Computed values

compound; system; method; remark; log10 of the site-normalized net reaction rate in s⁻¹ at 250 °C, with competing channels neglected; log10 of the site-normalized net reaction rate in s⁻¹ at 400 °C, with competing channels neglected; log10 of the site-normalized net reaction rate in s⁻¹ at 550 °C, with competing channels neglected
amorphous SiO2 with 4.1×10¹⁴ OH/cm²; "reaction O-H* + WF6 → O-WF5* + HF at a full inhibitor layer of (dimethylamino)trimethylsilane (bound by SiMe3(NMe2) + H* → SiC3H9* + C2H7N; 2.8 per nm²), in-plane cell area 1.45 nm², pressure of the gas 10 Pa"; transition-state theory on ωB97M-V//r2SCAN+rVV10; "not checked against measurements; one patch of a glass that a learned potential made; the slab has a lower form; with estimated vibrations"; -16.0; -12.7; -10.6